Within HSEsol, a neutral vacancy on the vanadium sublattice (site 3 of 3) in orthorhombic V3Cr3Mn2 (Pmmm) (32-atom cell) is found to have a density of states within about 0.4 eV of the Fermi energy of 0.542 states/eV per atom.
A neutral vacancy on the As sublattice in orthorhombic Sc5Si2As (Fmmm) (32-atom cell) was studied in TM, where its density of states within about 0.4 eV of the Fermi energy equals 1.087 states/eV per atom.
Within HSEsol, a neutral vacancy on the Au sublattice in rhombohedral Mg2Pd4AuBi (R-3m) (32-atom cell) is found to have a density of states within about 0.4 eV of the Fermi energy of 0.312 states/eV per atom.
A Cu-on-Ag substitution in tetragonal SrAg2GaGe (I4mm) (1 in 10) was studied in r2SCAN+SOC, where its density of states within about 0.4 eV of the Fermi energy equals 0.379 states/eV per atom.
Within HSE, a neutral Nb-on-Ta antisite defect in rhombohedral Ta6Nb (R-3) (35-atom cell) is found to have a density of states within about 0.4 eV of the Fermi energy of 1.105 states/eV per atom.
Within MVS, a Cu-on-Mn substitution in tetragonal Sc2TiMnSi2 (P-4m2) (1 in 4) (remark: doubtful) is found to have a density of states within about 0.4 eV of the Fermi energy of 0.641 states/eV per atom, a DOS spin polarization near EF of -12.34 %, a cell spin magnetic moment of 1.98 Bohr magnetons and a largest atomic spin magnetic moment of 3.161 Bohr magnetons.
orthorhombic Nb2Pd (Fmmm) was studied in HSE, where its density of states within about 0.4 eV of the Fermi energy equals 0.586 states/eV per atom.
Within r²SCAN, tetragonal Ti2Ta5 (I4/mmm) is found to have a density of states within about 0.4 eV of the Fermi energy of 1.497 states/eV per atom.
Within optB88-vdW, BaAg2ZnF8 (P-1) is found to have a density of states within about 0.4 eV of the Fermi energy of 0.397 states/eV per atom.
Within GGA-PBEsol, cubic Sc6Al2CN (Fm-3m) is found to have a density of states within about 0.4 eV of the Fermi energy of 0.361 states/eV per atom.
Within r2SCAN+SOC, hexagonal Nb4B2SnAs (P-6m2) is found to have a density of states within about 0.4 eV of the Fermi energy of 0.338 states/eV per atom.
Within GGA-PBEsol, tetragonal TiV2N (P4/nmm) is found to have a density of states within about 0.4 eV of the Fermi energy of 0.804 states/eV per atom.
A neutral vacancy on the Ag sublattice (site 1 of 2) in tetragonal Mg5LaAg4 (P4/mmm) (40-atom cell) was studied in rev-vdW-DF2, where its density of states within about 0.4 eV of the Fermi energy equals 0.448 states/eV per atom.
A neutral Y-on-Pd antisite defect (next to 8 Pd and 4 Y) in tetragonal LaYPd6 (P4/mmm) (32-atom cell) was studied in r²SCAN, where its density of states within about 0.4 eV of the Fermi energy equals 0.234 states/eV per atom.
An Y-on-La substitution (next to 10 Mg and 3 Pd) in orthorhombic Mg4La2PtPd (Amm2) (1 in 6) was studied in HSE, where its density of states within about 0.4 eV of the Fermi energy equals 0.457 states/eV per atom.
orthorhombic Cu2GeTe3 (Fdd2) was studied in HSE, where its density of states within about 0.4 eV of the Fermi energy equals 0.071 states/eV per atom.